Q: What does LDA give for orthorhombic FeNi4 (Immm, #71)?
A: The calculated E_gap is 0.00 eV.

Q: What does r²SCAN give for Ruddlesden-Popper barium orthostannate (I4/mmm, #139) (shear strain of +3% between the [001] and [100] directions)?
A: The calculated E_gap is 3.45 eV.

Q: What does r2SCANh give for BiVO4 (C2)?
A: The calculated E_gap is 4.19 eV.

Q: What does PBE0 give for tetragonal cadmium diarsenide (I4_122, #98) ((001) plane strained biaxially by -3%, remaining dimensions unchanged)?
A: The calculated E_gap is 1.51 eV.
Experimentally, unstrained CdAs2 (tetragonal, I4122) has a band gap of 1.0 eV.

Task: estimate the optB88-vdW result for tetragonal Sr4S3Se (P4/mmm, #123) (under an applied pressure of 0.5 GPa).
Answer: calculated E_gap 2.66 eV

Q: What does WC give for monoclinic MgCdHgZnSe4 (Pm, #6)?
A: The calculated E_gap is 0.56 eV.

Task: estimate the HSE06 result for beta-sodium azide (input structure in space group R3m).
Answer: calculated E_gap 5.45 eV

Task: estimate the HSE12s+SOC result for tetragonal ZrIrAuZn (I-4m2, #119).
Answer: calculated E_gap 0.00 eV

Q: What does HSE06 give for rhombohedral Pb3SnO6 (R-3, #148) (ε = +2% along [11-20], all other strain components zero)?
A: The calculated E_gap is 1.56 eV.

Task: estimate the HSE06 result for ZrTa2C3 (Immm).
Answer: calculated E_gap 0.00 eV

Q: What does HSE06 give for rhombohedral NiPd (R-3m, #166) (same cell size and shape as NiCu)?
A: The calculated E_gap is 0.00 eV.

Q: What does M06-SX give for monoclinic Ag5InF8 (C2/m, #12)?
A: The calculated E_gap is 2.48 eV.

Q: What does LDA give for KNa2TlBrCl3 (Pm) (+1.5% biaxial strain in the (001) plane)?
A: The calculated E_gap is 3.38 eV.

Q: What does WC give for CrMo (Fd-3m) (on the lattice of VMo)?
A: The calculated E_gap is 0.00 eV.

Task: estimate the HSE06 result for NaLiCdO2 (P3m1) (-1.5% biaxial strain in the (11-20) plane).
Answer: calculated E_gap 2.50 eV

Q: What does HISS give for LaPd2B2C (I4/mmm)?
A: The calculated E_gap is 0.00 eV.
In experiments on it, the band gap is 0 eV (LuNi2B2C type, a metal, no gap).